Simulation summary

TiMoSe3Te (P3m1) was studied in rSCAN, where its D(E) averaged from about 0.2 eV below to about 0.2 eV above E_F equals 0.280 states/eV per atom.
Within PBE, Sb2 Se3 Y4 (P-43m) is found to have a ΔH_f of -1.00 eV per atom.
Mg1 O2 Zn1 (R3m) was studied in AM05, where its volume equals 12.0 A^3/atom.
Within PBE, Ge1 O8 Si2 Sn1 (P1) (-0.8% [001] uniaxial strain) is found to have a distance from Sn to its farthest first-shell neighbor of 1.963 Å and a ⟨ε_⊥⟩ of 0.153 %.
Within PBE, face-centered cubic W is found to have a D(E) averaged from about 0.2 eV below to about 0.2 eV above E_F of 1.300 states/eV per atom and a mean magnitude of the group velocity on the Fermi surface of 4.684 10⁵ m/s.
In3 N4 Y1 (Pm-3m) was studied in LDA, where its volume equals 12.7 A^3/atom.
Al3 Ga5 Se8 (P3m1) was studied in PBE+D2, where its calculated E_gap equals 1.01 eV.
Ge1 Si3 Ti4 (Fmmm) was studied in MACE-MPA-0 (machine-learned potential), where its ΔH_f equals -0.51 eV per atom.
Si1 Y1 Zn1 (P-62m) was studied in PET-OMat-S (machine-learned potential) (remark: without LO-TO splitting), where its maximum zone-center phonon frequency (no LO-TO splitting) equals 295 1/cm.
Hf1 O8 Ti3 (C222) was studied in PBEsol, where its volume equals 12.0 A^3/atom.
C1 N4 Ti5 (R-3m) (+2% (0001) biaxial strain) was studied in GFN1-xTB (tight binding), where its energy relative to the unstrained structure equals 10.39 meV per atom and its avg. in-plane stress (+ = tension) equals 7.732 GPa.
Within PBE, Ba1 Fe2 O6 Zr1 (R3) (remark: doubtful: it includes the strain energy of another functional's geometry) is found to have a ΔH_f of -2.16 eV per atom.
Ag1 F6 Pd1 Rb2 (I4/mmm) was studied in PBEsol, where its D(E) averaged from about 0.2 eV below to about 0.2 eV above E_F equals 0.348 states/eV per atom.
Within PBEsol, Ag7 Cd1 (Cmmm) (+1% (010) biaxial strain) is found to have a distance from Ag to its farthest first-shell neighbor of 2.940 Å and an out-of-plane strain normal to (010) of -1.323 %.
Within MACE-MPA-0+D3(BJ) (machine-learned potential), Al1 Bi1 O6 Sc2 (R3) (R3-type order, 88% pairs of dissimilar atoms) is found to have an energy per atom referenced to the R3-ordered phase with 100% unlike pairs of -15.91 meV per atom.
Within GFN1-xTB (tight binding), Mo6 Sb1 Se8 (R-3) is found to have a lowest optical phonon frequency at Γ (imaginary shown as negative) of 66.24 1/cm.
Within r2SCAN+D3(BJ), S3 Se4 Sn4 Te1 (P3m1) (in the unit cell of W4S3Se4Te) is found to have a calculated E_gap of 0.00 eV.
Co1 Mg1 O2 (Pmn21) was studied in rigid-ion Morse (force field), where its Voigt–Reuss–Hill shear modulus equals 31.40 GPa and its VRH Young's modulus equals 86.48 GPa.
Al1 N4 Sc2 Y1 (Cm) was studied in PBEsol, where its ρ equals 4.816 g/cm3, its mean nearest-neighbour (NN) spacing equals 2.189 Å, its cell parameter a equals 20.69 Å, its unit-cell parameter b equals 3.173 Å, its lattice constant c equals 5.526 Å and its angle β between the conventional lattice vectors a and c equals 95.30 °.
As1 B2 Bi2 In1 (Cm) was studied in PET-OMAD-S (machine-learned potential), where its bulk modulus B_0 equals 68 GPa.
Within PBEsol, Pt3 Y1 (Pm-3m) (in the unit cell of ScPt3) is found to have a mean nearest-neighbour (NN) spacing of 2.795 Å and an average nearest-neighbor distance at the 12-coordinate Y site of 2.795 Å.
Co1 Na6 O4 (P42/nmc) was studied in r2SCAN, where its maximum local spin moment equals 2.620 μ_B.
As2 In5 P3 (R3m) was studied in SevenNet-l3i5 (machine-learned potential), where its elastic stiffness constant C44 equals 25.35 GPa.
Within r2SCAN, SnSiGe2 (Pm) (-1.5% biaxial strain in the (100) plane) is found to have a volume of 24.3 A^3/atom.